Formula  System  Method  Remark  Bond strength (BDE, 0 K) [eV]
the gas-phase dissociation MoO2Cl2(thf) → MoO2Cl(thf) + Cl  thf: tetrahydrofuran  ωB97M-V//ωB97X-D3(BJ)  not checked against measurements  3.26
gas-phase dissociation MgCp(tBu) → MgCp + tBu  -  B2GP-PLYP-D3(BJ)//ωB97X-D3(BJ)  not checked against measurements  2.08
gas-phase dissociation CrCp(OH) → CrCp + OH  -  ωB97M-V//ωB97X-D3(BJ)  not checked against measurements  4.44
gas-phase dissociation PMe2(tBu) → PMe(tBu) + CH3  -  PBE0-D3(BJ)//ωB97X-D3(BJ)  not checked against measurements  3.03